Calculated properties

* (0001) stannic oxide surface (P3121, No. 152), 10.4 Å slab: PBE+D3(BJ) EA 5.7 eV [lab value: SnO2 (phase not stated): electron affinity 4.3 eV (conduction band minimum relative to vacuum)]
* (100) BeCdSn2P4 surface (I-4, No. 82), 11.3 Å slab: DFT (PBE) EA 4.0 eV
* (10-10) WTeO6 surface (R-3, No. 148), 5.9 Å slab: DFT (PBE) EA 6.5 eV
* (110) 3C-silicon carbide surface (F-43m, No. 216), film thickness: 9.3 Å, termination: H: HSE06@PBE EA 2.7 eV
* Pb4TeSSe2 (I4/mmm), (100) surface, 12.3 Å film: DFT (PBEsol) EA 3.7 eV
* (010) ordered Sn0.5Ge0.5Te surface (Cm, No. 8), 8.6 Å slab: DFT (LDA) EA 4.3 eV
* CuPt-ordered In2PAs (R3m), (11-20) surface, 6.3 Å film: PW91 EA 4.5 eV
* NbMoS4 (Cm, No. 8), atomically thin sheet, 1-layer-thick film: PBE+D3(BJ) EA 5.8 eV
* WMoS2Se2 (Cm), sheet, 2 layers: PBE+D3(BJ) (remark: doubtful) EA 3.8 eV
* (11-20) ordered In0.5Ga0.25Al0.25P surface (P3m1, No. 156), 10.1 Å slab: DFT (LDA) EA 4.1 eV
* ZrSnS2Se2 (Pm, No. 6), atomically thin sheet, 1-layer-thick film: HSE03 (remark: doubtful) EA 6.1 eV
* (010) fergusonite yttrium niobate surface, 10.9 Å slab: DFT (PBE) EA 3.6 eV
* (010) ordered Cd0.5Zn0.5O surface (Cm, No. 8), 6.8 Å slab: hybrid DFT (HSE06) EA 4.5 eV
* NaMgF3 (Pnma), (100) surface, 8.2 Å film: DFT (r2SCAN) EA 1.7 eV
* Ge2Sb2Se5 (P-3m1, No. 164), atomically thin sheet, 2-layer: DFT (r2SCAN) EA 4.6 eV
* BiSbTe3 (R3m, No. 160), atomically thin sheet, 1-layer-thick film: vdW-DF-cx EA 4.4 eV
* (11-20) ordered Mg0.5Zn0.5Se surface (P3m1, No. 156), 10.2 Å slab: DFT (PBE) EA 3.6 eV
* hafnium nitride bromide, atomically thin sheet: PW91 EA 3.9 eV
* (001) cadmium(II) chloride surface (Pnnm, No. 58), 7.8 Å slab: hybrid DFT (HSE06) EA 4.5 eV
* boron nitride (P-6m2, No. 187), atomically thin sheet, 4-layer: DFT (PBEsol) (remark: doubtful) EA 1.7 eV [lab value: BN (cubic, F-43m): electron affinity -0.3 eV]
* GeSb2Se4, neutral V_{Se} defect (site 2 of 4) in a sheet, 28-atom simulation cell: PBE0@PBE (remark: doubtful) EA 4.2 eV
* (001) α-cristobalite silicon dioxide surface, 5.3 Å slab: hybrid DFT (HSE06) EA 4.2 eV [lab value: SiO2 (amorphous): electron affinity 0.9 eV (298 K)]
* (110) anatase titania surface (I41/amd, No. 141), 6.7 Å slab: hybrid DFT (HSE06) EA 3.8 eV [lab value: TiO2 (anatase, I41/amd): electron affinity 4.1 eV (conduction band minimum relative to vacuum)]
* SnSi4C2Ge3 (Cm), (010) surface, 7.3 Å film: DFT (PBEsol) EA 4.6 eV
* (100) GaIn2PAs2 surface (I-4m2, No. 119), 8.4 Å slab: DFT (PBE) EA 4.1 eV
* ordered BiSbS1.5TeSe0.5 (Cm, No. 8), atomically thin sheet, 2-layer: HSE06@PBE (remark: doubtful) EA 4.2 eV
* CdCl2-type NiCl2 (R-3m), sheet, 1 layer: rev-vdW-DF2 EA 5.7 eV
* ordered W0.5Mo0.5O3 (Pmn21, No. 31), atomically thin sheet, 2-layer: DFT (PBE) EA 7.0 eV
* (11-20) ordered In0.5Al0.5P0.5Sb0.5 surface (R3m, No. 160), 8.5 Å slab: DFT (PBE) EA 4.0 eV
* (001) GeSiN2O surface (P21, No. 4), 19.2 Å slab: HSE06@PBE EA 3.2 eV
* (11-20) ordered Ga0.5In0.5Sb surface (P3m1, No. 156), 6.6 Å slab: DFT (LDA) EA 4.7 eV
* HgTe (F-43m), (110) surface, 7.1 Å film: DFT (PBE) EA 4.2 eV [lab value: HgTe (F-43m): electron affinity 5.5 eV]